Relaxed structures from a DFT study of these cases:
- Ge on Si's site with added H near the interface of nitrided SiO2 on the polar faces of 4H-SiC
- Ge on Si's site near the interface of nitrided SiO2 on the polar faces of 4H-SiC

They can include metastable forms and reference structures, such as a clean host or a free molecule. Learned potentials proposed many of the starting structures, and made any amorphous part.

A periodic cell (C83GeH3N13O62Si121, charge +2), relaxed in r2SCAN:
283
Lattice="11.0972 0 0 -0.4268 11.089 0 -0.4669 -0.38 26.8402" pbc="T T T"
C 7.987 0.706 0.547
C 2.026 2.063 0.72
C 3.286 7.291 0.694
C 0.208 7.952 0.688
C 10.13 2.944 0.801
C 6.343 6.518 0.756
N 5.005 1.382 0.93
C 1.216 5.061 0.87
N 8.375 8.79 0.893
N 5.406 9.571 0.871
N 2.449 10.254 0.949
N 10.543 10.975 0.906
N 7.095 3.612 0.979
N 4.194 4.288 0.981
N 9.251 5.827 1.014
Si 7.104 10.013 1.248
Si 9.729 1.141 1.305
Si 6.682 1.907 1.347
Si 5.028 7.856 1.272
Si 1.993 8.555 1.328
Si 10.047 9.293 1.292
Si 1.576 0.329 1.358
Si 3.756 2.592 1.359
Si 0.764 3.335 1.425
Si 8.778 4.139 1.428
Si 5.843 4.781 1.434
Si 2.945 5.519 1.424
Si 8.05 7.079 1.401
Si 4.139 10.763 1.357
Si -0.157 6.253 1.463
C 9.684 1.139 3.22
C 6.71 1.861 3.247
C 4.994 7.776 3.199
C 1.992 8.501 3.234
C 10.126 9.243 3.217
C 7.13 10.033 3.188
C 1.577 0.384 3.257
C 3.712 2.595 3.265
C 0.745 3.338 3.301
C 8.832 4.091 3.304
C 5.856 4.832 3.309
C 2.882 5.566 3.3
C -0.119 6.29 3.322
C 7.981 7.059 3.283
C 4.142 10.738 3.252
Si 6.7 8.301 3.849
Si 8.838 10.493 3.84
Si 6.277 0.144 3.868
Si 3.286 0.874 3.887
Si 0.3 1.609 3.883
Si 8.407 2.358 3.884
Si 5.424 3.093 3.894
Si 2.453 3.833 3.911
Si 10.547 4.565 3.92
Si 7.558 5.331 3.918
Si 4.582 6.066 3.9
Si 1.591 6.789 3.902
Si 9.692 7.54 3.9
Si 3.712 9.009 3.853
Si 0.723 9.745 3.869
C 6.277 0.142 5.78
C 3.29 0.878 5.794
C 0.3 1.614 5.791
C 8.41 2.357 5.79
C 5.427 3.097 5.795
C 2.445 3.838 5.808
C 10.549 4.573 5.812
C 7.56 5.325 5.811
C 4.577 6.065 5.801
C 1.587 6.793 5.803
C 9.692 7.537 5.798
C 6.697 8.285 5.768
C 3.713 9.008 5.77
C 0.728 9.746 5.78
C 8.837 10.489 5.76
Si 1.584 0.381 6.398
Si 9.687 1.121 6.389
Si 6.703 1.864 6.402
Si 3.724 2.603 6.407
Si 0.734 3.342 6.405
Si 8.836 4.085 6.406
Si 5.852 4.827 6.41
Si 2.871 5.566 6.413
Si -0.124 6.305 6.407
Si 7.98 7.053 6.404
Si 4.996 7.788 6.401
Si 2.01 8.518 6.401
Si 10.117 9.261 6.392
Si 7.129 10.001 6.388
Si 4.145 10.733 6.394
C 1.587 0.383 8.312
C 9.687 1.123 8.292
C 6.7 1.87 8.306
C 3.725 2.608 8.308
C 0.734 3.347 8.308
C 8.836 4.088 8.303
C 5.851 4.826 8.311
C 2.869 5.563 8.316
C -0.126 6.308 8.308
C 7.981 7.049 8.309
C 4.995 7.782 8.305
C 2.008 8.517 8.308
C 10.116 9.262 8.295
C 7.127 9.998 8.296
C 4.146 10.733 8.304
Si -0.129 -0.108 8.902
Si 7.973 0.632 8.908
Si 4.994 1.37 8.927
Si 2.022 2.114 8.903
Si 10.113 2.852 8.892
Si 7.131 3.597 8.925
Si 4.151 4.333 8.937
Si 1.158 5.086 8.914
Si 9.264 5.814 8.923
Si 6.273 6.552 8.93
Si 3.292 7.289 8.933
Si 0.296 8.034 8.927
Si 8.41 8.774 8.922
Si 5.423 9.499 8.93
Si 2.444 10.232 8.921
C -0.174 -0.115 10.811
C 7.956 0.634 10.817
C 4.987 1.37 10.841
C 2.036 2.166 10.813
C 10.118 2.852 10.799
C 7.139 3.6 10.835
C 1.157 5.101 10.832
C 9.268 5.812 10.837
C 6.274 6.551 10.837
C 3.287 7.281 10.844
C 0.286 8.039 10.843
C 8.408 8.777 10.83
C 5.42 9.486 10.843
C 2.481 10.184 10.842
C 4.16 4.339 10.858
Si 0.73 3.377 11.323
Ge 1.602 0.372 11.449
Si 9.657 1.126 11.369
Si 6.692 1.881 11.439
Si 8.851 4.084 11.431
Si 7.979 7.054 11.432
Si 7.114 9.992 11.447
Si 3.736 2.62 11.459
Si 5.873 4.835 11.473
Si 2.874 5.57 11.457
Si -0.133 6.322 11.46
Si 4.99 7.758 11.483
Si 1.994 8.481 11.478
Si 10.102 9.267 11.463
Si 4.163 10.725 11.466
C 0.719 3.223 13.221
C 9.654 1.104 13.292
C 6.698 1.886 13.316
C 7.987 7.064 13.303
C 7.091 9.996 13.341
C 3.726 2.607 13.39
C 8.881 4.063 13.374
C 5.905 4.838 13.394
C 2.856 5.555 13.372
C -0.13 6.317 13.397
C 4.966 7.731 13.414
C 1.975 8.471 13.368
C 10.11 9.31 13.383
C 4.137 10.719 13.366
C 1.619 0.341 13.605
Si 0.271 1.51 13.597
Si 8.399 2.359 13.939
Si 2.431 3.842 13.855
Si 10.592 4.585 13.879
Si 7.633 5.357 13.943
Si 3.684 8.983 13.944
Si 6.261 0.16 13.967
Si 5.469 3.137 14.021
Si 9.649 7.605 13.967
Si 6.684 8.262 13.982
Si 8.767 10.491 13.955
Si 3.366 0.886 14.057
Si 4.577 5.987 14.059
Si 1.575 6.74 14.092
Si 0.716 9.666 14.11
C 0.847 3.734 14.844
O 7.945 5.459 15.548
H 6.7 8.258 15.463
O 8.449 2.17 15.565
H 0.624 2.955 15.584
O 3.483 8.939 15.562
O 8.564 10.727 15.579
N 6.323 0.421 15.701
O 3.664 0.993 15.667
O 4.528 5.664 15.684
N 9.496 7.779 15.673
N 5.412 3.116 15.768
N 0.742 9.392 15.839
N 1.637 6.773 15.857
Si 7.946 0.744 16.222
Si 5.094 1.481 16.335
Si 2.147 8.409 16.324
Si 8.981 6.325 16.453
O 10.359 5.43 16.657
Si -0.626 8.765 16.728
Si 5.017 4.509 16.758
Si 0.613 6.23 17.191
O 6.125 5.206 17.709
O 0.02 7.653 17.722
O 7.937 0.871 17.789
O 3.916 3.925 17.826
O 8.231 6.779 17.77
O 2.609 8.36 17.838
O 9.769 9.691 17.838
O 4.946 1.537 17.939
O 1.152 5.629 18.608
Si 6.875 6.369 18.553
O 5.959 7.695 18.693
O 0.276 0.654 18.829
Si 4.001 2.593 18.779
O 2.526 1.964 18.936
Si 10.014 10.471 19.241
Si 7.621 0.387 19.304
O 2.057 10.396 19.315
O 6.018 10.354 19.32
Si 2.47 8.835 19.373
Si 1.728 0.723 19.561
O 8.998 -0.262 19.796
Si 5.537 8.851 19.759
O 7.435 5.813 19.947
Si 0.681 6.352 20.043
O 3.946 8.783 20.008
O 7.417 1.742 20.145
O 10.141 6.204 20.11
O 1.426 7.815 20.088
O 4.614 2.826 20.236
O -0.366 9.805 20.565
Si 8.806 5.519 20.769
O 8.926 3.893 20.869
O 6.242 8.458 21.145
O 1.451 0.842 21.162
Si 7.917 2.715 21.359
O 1.195 5.634 21.399
Si 5.124 2.625 21.762
Si 0.222 10.671 21.839
O 6.544 3.393 21.909
O 5.434 1.078 22.154
O 8.577 6.147 22.226
O 7.6 10.433 22.165
O 8.649 1.842 22.51
Si 6.612 9.213 22.514
O 10.533 0.063 22.763
O 3.979 3.126 22.765
O 1.265 9.898 22.805
Si 8.977 0.334 23.008
Si 1.297 5.778 23.008
O 5.307 9.811 23.247
O 2.355 6.919 23.442
Si 5.277 0.239 23.534
Si 7.73 6.615 23.502
O 7.341 8.169 23.461
O 1.828 4.372 23.57
O 6.397 5.709 23.667
O -0.098 6.135 23.732
O 3.716 0.226 23.872
Si 3.185 3.665 24.055
Si 2.038 10.354 24.166
O 8.633 0.015 24.576
O 4.593 7.319 24.712
O 6.141 0.868 24.775
O 4.202 4.681 24.795
Si 5.3 5.862 24.833
O 8.635 6.535 24.818
Si 2.994 7.522 24.791
O 2.574 9.056 24.941
O 1.504 0.128 25.131
O 2.654 2.532 25.083
Si 10.128 6.055 25.093
O -0.054 2.159 25.21
O 8.268 2.374 25.352
Si 7.602 0.87 25.507
O 9.988 4.474 25.467
Si 1.423 1.652 25.679
Si 9.735 2.915 25.816
O 2.521 6.699 26.122
O -0.286 7.148 26.122
O 6.141 5.859 26.211
H 0.793 4.685 26.619

A periodic cell (C83GeH3N13O62Si121, charge +2), relaxed in r2SCAN:
283
Lattice="11.0972 0 0 -0.4268 11.089 0 -0.4669 -0.38 26.8402" pbc="T T T"
C 7.982 0.705 0.537
C 2.021 2.061 0.71
C 6.333 6.514 0.743
C 3.276 7.281 0.672
C 0.21 7.942 0.669
C 10.125 2.942 0.788
N 5.001 1.379 0.921
C 1.21 5.056 0.858
N 8.375 8.789 0.886
N 5.403 9.572 0.863
N 2.448 10.255 0.941
N 10.54 10.973 0.895
N 7.089 3.61 0.968
N 4.187 4.283 0.971
N 9.244 5.827 1.006
Si 7.102 10.016 1.237
Si 1.573 0.332 1.347
Si 9.722 1.141 1.292
Si 6.678 1.903 1.336
Si 3.751 2.587 1.349
Si 5.026 7.864 1.267
Si 1.992 8.566 1.323
Si 10.044 9.297 1.282
Si 4.138 10.765 1.349
Si 0.758 3.329 1.413
Si 8.772 4.134 1.416
Si 5.835 4.774 1.425
Si 2.939 5.508 1.417
Si 8.048 7.081 1.394
Si -0.162 6.244 1.454
C 1.576 0.379 3.245
C 9.682 1.134 3.205
C 6.708 1.857 3.235
C 4.988 7.772 3.186
C 1.993 8.495 3.22
C 10.126 9.237 3.203
C 7.126 10.029 3.177
C 4.141 10.735 3.245
C 3.71 2.591 3.254
C 0.742 3.334 3.287
C 8.827 4.088 3.291
C 5.852 4.828 3.296
C 2.878 5.563 3.289
C -0.123 6.287 3.309
C 7.974 7.057 3.274
Si 8.832 10.492 3.834
Si 6.274 0.144 3.869
Si 3.283 0.873 3.885
Si 0.295 1.607 3.876
Si 8.402 2.356 3.878
Si 5.422 3.091 3.889
Si 2.449 3.829 3.904
Si 10.542 4.561 3.911
Si 7.552 5.328 3.912
Si 4.578 6.063 3.896
Si 1.586 6.785 3.898
Si 9.686 7.538 3.896
Si 6.696 8.302 3.851
Si 3.708 9.013 3.858
Si 0.717 9.746 3.866
C 8.835 10.478 5.745
C 6.276 0.137 5.775
C 3.289 0.872 5.784
C 0.299 1.605 5.773
C 8.41 2.35 5.775
C 5.432 3.092 5.782
C 2.447 3.833 5.791
C 10.546 4.568 5.794
C 7.556 5.323 5.796
C 4.579 6.062 5.788
C 1.586 6.788 5.792
C 9.686 7.534 5.785
C 6.692 8.281 5.764
C 3.71 9.003 5.767
C 0.727 9.734 5.769
Si 1.583 0.369 6.397
Si 9.689 1.108 6.384
Si 6.708 1.857 6.409
Si 3.731 2.599 6.403
Si 0.736 3.334 6.399
Si 8.834 4.081 6.4
Si 5.853 4.821 6.415
Si 2.877 5.559 6.409
Si -0.127 6.299 6.404
Si 7.978 7.045 6.411
Si 4.995 7.779 6.413
Si 2.009 8.507 6.416
Si 10.116 9.252 6.403
Si 7.129 9.995 6.399
Si 4.145 10.726 6.406
C 1.582 0.365 8.287
C 9.684 1.107 8.265
C 6.703 1.865 8.303
C 3.735 2.607 8.283
C 0.732 3.341 8.281
C 8.825 4.091 8.276
C 5.847 4.823 8.306
C 2.876 5.562 8.292
C -0.136 6.311 8.284
C 7.978 7.046 8.306
C 4.991 7.778 8.308
C 2.004 8.509 8.315
C 10.116 9.258 8.297
C 7.126 9.996 8.297
C 4.141 10.728 8.304
Si -0.126 -0.11 8.93
Si 7.984 0.627 8.935
Si 4.998 1.364 8.942
Si 2.038 2.087 8.882
Si 10.095 2.836 8.866
Si 7.133 3.592 8.938
Si 1.166 5.095 8.893
Si 9.269 5.803 8.935
Si 6.274 6.544 8.947
Si 8.412 8.768 8.942
Si 5.423 9.492 8.95
Si 4.149 4.327 8.951
Si 3.29 7.276 8.96
Si 0.293 8.021 8.953
Si 2.439 10.227 8.953
C 2.06 2.126 10.735
C 10.082 2.84 10.716
C -0.168 -0.11 10.823
C 7.976 0.639 10.832
C 4.986 1.37 10.837
C 7.136 3.602 10.832
C 1.16 5.12 10.755
C 9.269 5.806 10.836
C 6.273 6.549 10.841
C 8.408 8.777 10.835
C 5.419 9.485 10.85
C 4.152 4.337 10.859
C 3.281 7.267 10.866
C 0.277 8.024 10.861
C 2.462 10.192 10.851
Si 0.719 3.358 11.168
Si 9.688 1.155 11.451
Si 6.689 1.883 11.457
Si 3.706 2.619 11.482
Si 8.859 4.073 11.453
Si 5.862 4.832 11.494
Si 2.84 5.545 11.507
Si -0.129 6.288 11.505
Si 7.982 7.053 11.452
Si 4.981 7.757 11.51
Si 1.982 8.49 11.505
Si 10.103 9.28 11.493
Si 7.116 10.005 11.472
Si 4.146 10.73 11.482
Ge 1.581 0.404 11.55
C 0.736 3.321 12.892
C 9.725 1.175 13.344
C 6.683 1.889 13.32
C 7.997 7.062 13.312
C 3.688 2.616 13.387
C 8.903 4.053 13.365
C 5.905 4.836 13.401
C 2.824 5.506 13.437
C 4.968 7.727 13.425
C 1.965 8.489 13.384
C 10.114 9.316 13.398
C 7.11 10.013 13.353
C 4.135 10.718 13.37
C -0.128 6.255 13.451
C 1.586 0.423 13.602
Si 0.346 1.853 13.947
Si 8.403 2.365 13.948
Si 2.206 3.744 13.917
Si -0.376 4.392 13.927
Si 7.66 5.338 13.946
Si 6.255 0.168 13.976
Si 5.422 3.137 14.019
Si 9.672 7.59 13.983
Si 6.696 8.269 13.994
Si 3.678 8.989 13.954
Si 8.803 10.559 13.968
Si 3.339 0.898 14.059
Si 4.549 5.969 14.079
Si 1.563 6.738 14.111
Si 0.711 9.739 14.121
C 0.724 3.321 15.22
H 6.706 8.263 15.473
O 8.398 2.197 15.581
O 7.951 5.455 15.553
O 3.48 8.946 15.571
O 8.563 10.746 15.597
N 6.313 0.42 15.71
O 3.659 0.983 15.67
O 4.549 5.684 15.709
N 9.499 7.78 15.687
N 5.389 3.116 15.769
N 1.635 6.792 15.877
N 0.734 9.416 15.851
Si 7.935 0.76 16.226
Si 5.079 1.48 16.333
H 0.707 3.303 16.308
Si 2.137 8.431 16.332
Si 8.986 6.32 16.456
O 10.361 5.444 16.697
Si -0.63 8.773 16.734
Si 5.015 4.507 16.762
Si 0.612 6.248 17.201
O 6.13 5.185 17.727
O 0.028 7.676 17.742
O 7.924 0.876 17.798
O 3.912 3.936 17.84
O 8.23 6.774 17.774
O 2.606 8.401 17.848
O 9.747 9.689 17.849
O 4.935 1.539 17.943
O 1.164 5.645 18.617
Si 6.878 6.358 18.552
O 5.962 7.686 18.699
O 0.293 0.642 18.829
Si 4.001 2.602 18.78
O 2.528 1.981 18.975
Si 10.013 10.474 19.238
Si 7.625 0.393 19.309
O 6.034 10.347 19.342
Si 2.479 8.847 19.387
O 2.082 10.412 19.375
Si 1.732 0.732 19.578
O 9.011 -0.228 19.816
Si 5.544 8.842 19.76
O 7.439 5.815 19.956
Si 0.689 6.366 20.04
O 3.956 8.774 20.021
O 10.149 6.215 20.126
O 1.439 7.825 20.109
O 7.409 1.745 20.16
O 4.629 2.84 20.237
O -0.372 9.798 20.566
Si 8.812 5.526 20.768
O 8.932 3.9 20.887
O 1.425 0.853 21.179
O 6.245 8.442 21.154
Si 7.924 2.717 21.363
O 1.204 5.631 21.395
Si 5.132 2.627 21.756
Si 0.213 10.663 21.834
O 6.554 3.386 21.935
O 5.423 1.075 22.151
O 8.584 6.157 22.231
O 7.585 10.438 22.171
O 8.664 1.842 22.514
Si 6.604 9.21 22.512
O 10.53 0.033 22.78
O 3.989 3.128 22.768
O 1.264 9.891 22.802
Si 8.978 0.329 23.003
Si 1.304 5.775 22.994
O 5.296 9.805 23.248
O 2.364 6.916 23.436
Si 5.27 0.236 23.525
Si 7.732 6.627 23.496
O 7.335 8.178 23.476
O 1.83 4.374 23.576
O 6.4 5.717 23.667
O -0.086 6.139 23.729
O 3.713 0.223 23.883
Si 3.189 3.664 24.049
Si 2.031 10.353 24.158
O 8.633 0.017 24.577
O 4.59 7.321 24.733
O 6.134 0.867 24.771
O 4.201 4.684 24.801
Si 5.3 5.862 24.826
O 8.639 6.544 24.819
Si 2.992 7.528 24.779
O 2.558 9.054 24.947
O 1.499 0.125 25.131
O 2.655 2.534 25.083
Si 10.129 6.053 25.075
O -0.056 2.162 25.202
O 8.259 2.379 25.348
Si 7.596 0.872 25.492
O 9.986 4.476 25.463
Si 1.421 1.652 25.665
Si 9.73 2.915 25.802
O 2.515 6.696 26.118
O -0.279 7.154 26.113
O 6.142 5.863 26.209
H 0.788 4.678 26.608

A periodic cell (C83GeH3N13O62Si121), relaxed in HSE06:
283
Lattice="11.0972 0 0 -0.4268 11.089 0 -0.4669 -0.38 26.8402" pbc="T T T"
C 7.991 0.7 0.559
C 2.032 2.061 0.731
C 3.289 7.292 0.705
C 0.205 7.944 0.694
C 10.131 2.939 0.819
C 6.337 6.518 0.765
N 5.008 1.377 0.948
C 1.215 5.059 0.884
N 8.375 8.786 0.91
N 5.407 9.566 0.892
N 10.546 10.969 0.919
N 7.096 3.608 0.993
N 4.195 4.284 0.996
N 9.248 5.824 1.029
N 2.451 10.249 0.964
Si 9.732 1.133 1.327
Si 5.027 7.854 1.305
Si 1.992 8.55 1.349
Si 10.047 9.287 1.314
Si 7.105 10.007 1.275
Si 1.579 0.324 1.378
Si 6.684 1.902 1.368
Si 3.762 2.588 1.384
Si 0.767 3.332 1.443
Si 2.947 5.517 1.443
Si 8.047 7.076 1.421
Si 4.14 10.758 1.385
Si 8.776 4.136 1.451
Si 5.843 4.778 1.454
Si -0.16 6.249 1.484
C 9.684 1.133 3.228
C 4.993 7.773 3.215
C 1.992 8.496 3.243
C 10.127 9.238 3.224
C 7.13 10.03 3.2
C 1.579 0.379 3.265
C 6.712 1.856 3.256
C 3.714 2.591 3.275
C 0.747 3.333 3.308
C 8.832 4.088 3.315
C 5.857 4.829 3.317
C 2.883 5.565 3.308
C -0.12 6.288 3.332
C 7.978 7.057 3.293
C 4.142 10.733 3.268
Si 6.278 0.14 3.891
Si 3.287 0.869 3.905
Si 0.301 1.604 3.897
Si 8.408 2.353 3.901
Si 5.428 3.09 3.909
Si 2.455 3.83 3.924
Si 10.548 4.561 3.933
Si 7.557 5.329 3.933
Si 4.584 6.063 3.918
Si 1.591 6.786 3.919
Si 9.689 7.538 3.916
Si 6.699 8.299 3.873
Si 3.709 9.005 3.877
Si 0.723 9.739 3.885
Si 8.838 10.486 3.857
C 6.277 0.138 5.788
C 3.29 0.873 5.796
C 0.3 1.606 5.787
C 8.412 2.351 5.79
C 5.434 3.094 5.794
C 2.448 3.834 5.804
C 10.548 4.569 5.808
C 7.557 5.325 5.811
C 4.58 6.063 5.802
C 1.587 6.79 5.805
C 9.687 7.536 5.799
C 6.694 8.283 5.778
C 3.711 9.003 5.781
C 0.727 9.736 5.781
C 8.836 10.479 5.76
Si 1.581 0.369 6.406
Si 9.688 1.11 6.395
Si 6.707 1.86 6.42
Si 3.73 2.601 6.412
Si 0.735 3.336 6.41
Si 8.833 4.084 6.41
Si 5.852 4.824 6.425
Si 2.876 5.563 6.42
Si -0.129 6.304 6.413
Si 7.978 7.05 6.422
Si 4.994 7.784 6.423
Si 2.008 8.511 6.425
Si 10.117 9.257 6.412
Si 7.129 9.999 6.41
Si 4.143 10.729 6.415
C 1.584 0.365 8.29
C 9.686 1.106 8.271
C 6.705 1.864 8.308
C 3.737 2.606 8.286
C 0.734 3.341 8.288
C 8.826 4.09 8.281
C 5.848 4.823 8.312
C 2.878 5.562 8.297
C -0.134 6.311 8.288
C 7.98 7.045 8.313
C 4.992 7.778 8.313
C 2.006 8.508 8.319
C 10.117 9.258 8.302
C 7.127 9.995 8.303
C 4.142 10.727 8.309
Si -0.126 -0.107 8.927
Si 7.984 0.631 8.933
Si 4.995 1.367 8.938
Si 2.037 2.088 8.877
Si 10.092 2.839 8.863
Si 7.13 3.594 8.935
Si 4.146 4.328 8.949
Si 1.163 5.099 8.889
Si 9.267 5.806 8.932
Si 6.272 6.547 8.945
Si 0.291 8.024 8.95
Si 8.411 8.772 8.939
Si 5.422 9.496 8.947
Si 2.436 10.229 8.949
Si 3.288 7.278 8.957
C 2.06 2.126 10.727
C 10.084 2.837 10.712
C -0.167 -0.11 10.82
C 7.977 0.638 10.829
C 4.987 1.367 10.834
C 7.137 3.599 10.828
C 1.162 5.119 10.751
C 9.271 5.803 10.832
C 6.275 6.546 10.839
C 8.409 8.775 10.832
C 5.421 9.483 10.847
C 2.463 10.191 10.848
C 4.153 4.334 10.857
C 3.282 7.264 10.863
C 0.278 8.023 10.858
Si 0.728 3.35 11.144
Si 9.693 1.149 11.432
Si 6.693 1.876 11.438
Si 8.865 4.066 11.434
Si 7.987 7.047 11.434
Ge 1.587 0.401 11.53
Si 3.71 2.613 11.462
Si 5.867 4.826 11.477
Si 2.845 5.54 11.489
Si -0.123 6.283 11.486
Si 4.986 7.751 11.492
Si 1.988 8.485 11.486
Si 10.107 9.275 11.474
Si 7.121 10.001 11.452
Si 4.151 10.723 11.463
C 0.732 3.324 12.869
C 9.725 1.175 13.331
C 6.681 1.888 13.307
C 7.998 7.062 13.298
C 7.109 10.013 13.338
C 3.684 2.615 13.374
C 8.902 4.053 13.351
C 5.905 4.835 13.39
C 2.822 5.504 13.426
C -0.131 6.255 13.438
C 4.966 7.723 13.413
C 1.963 8.488 13.373
C 10.112 9.316 13.385
C 4.133 10.715 13.356
C 1.584 0.425 13.586
Si 6.255 0.166 13.944
Si 0.349 1.851 13.914
Si 8.405 2.361 13.919
Si 2.206 3.74 13.884
Si -0.376 4.387 13.891
Si 7.664 5.335 13.919
Si 3.68 8.983 13.929
Si 8.802 10.558 13.941
Si 3.34 0.895 14.029
Si 5.421 3.132 13.989
Si 9.676 7.585 13.955
Si 6.698 8.267 13.965
Si 4.55 5.963 14.053
Si 1.563 6.732 14.082
Si 0.713 9.739 14.088
C 0.724 3.319 15.184
H 6.713 8.263 15.445
O 7.958 5.456 15.531
O 3.659 0.979 15.645
O 8.394 2.195 15.558
O 3.48 8.935 15.551
O 8.557 10.743 15.575
N 6.31 0.418 15.686
O 4.549 5.675 15.692
N 9.507 7.776 15.668
N 5.385 3.112 15.75
N 0.735 9.414 15.826
N 1.628 6.788 15.862
Si 7.93 0.76 16.185
Si 5.076 1.477 16.296
H 0.707 3.3 16.272
Si 2.129 8.427 16.29
Si 8.989 6.321 16.427
Si 5.016 4.5 16.732
O 10.356 5.443 16.699
Si -0.619 8.768 16.703
Si 0.607 6.252 17.179
O 6.124 5.182 17.709
O 8.224 6.772 17.746
O 0.026 7.675 17.727
O 7.923 0.873 17.764
O 3.929 3.932 17.837
O 2.587 8.418 17.817
O 9.781 9.692 17.831
O 4.928 1.53 17.912
Si 6.881 6.351 18.523
O 1.154 5.653 18.607
O 5.965 7.675 18.697
O 0.281 0.66 18.826
Si 4.004 2.588 18.752
O 2.524 1.978 18.945
Si 10.016 10.477 19.218
Si 7.624 0.381 19.262
O 6.031 10.339 19.305
Si 2.466 8.851 19.35
O 2.066 10.416 19.367
Si 1.725 0.74 19.56
Si 5.536 8.842 19.735
O 9.001 -0.252 19.774
O 7.445 5.81 19.929
Si 0.682 6.375 20.024
O 3.946 8.779 19.978
O 7.412 1.722 20.132
O 10.144 6.206 20.123
O 1.43 7.834 20.084
O 4.61 2.791 20.227
O -0.376 9.831 20.565
Si 8.807 5.507 20.748
O 8.923 3.879 20.847
O 6.216 8.469 21.142
O 1.427 0.877 21.159
Si 7.914 2.701 21.33
O 1.189 5.667 21.396
Si 5.126 2.611 21.743
Si 0.214 10.698 21.828
O 6.545 3.382 21.884
O 5.444 1.076 22.172
O 8.57 6.104 22.221
O 7.625 10.413 22.162
O 8.636 1.835 22.495
Si 6.62 9.207 22.502
O 10.533 0.078 22.77
O 3.995 3.119 22.761
O 1.263 9.935 22.799
Si 8.975 0.335 23.003
Si 1.293 5.779 23
O 5.341 9.819 23.266
O 7.349 8.146 23.43
Si 5.295 0.239 23.548
O 1.842 4.368 23.528
Si 7.735 6.596 23.491
O 2.337 6.918 23.46
O 6.401 5.701 23.686
O -0.091 6.109 23.753
O 3.735 0.215 23.883
Si 3.189 3.665 24.037
Si 2.038 10.367 24.161
O 8.624 0.018 24.568
O 4.583 7.319 24.682
O 6.148 0.87 24.792
O 4.196 4.687 24.78
Si 5.292 5.869 24.836
O 8.644 6.534 24.805
Si 2.988 7.527 24.796
O 2.557 9.058 24.926
O 1.518 0.145 25.132
O 2.648 2.546 25.074
Si 10.128 6.048 25.109
O -0.045 2.17 25.232
O 8.281 2.363 25.367
Si 7.61 0.865 25.523
O 9.979 4.471 25.489
Si 1.432 1.662 25.693
Si 9.74 2.912 25.843
O 2.546 6.721 26.141
O -0.297 7.139 26.142
O 6.103 5.88 26.225
H 0.788 4.684 26.635
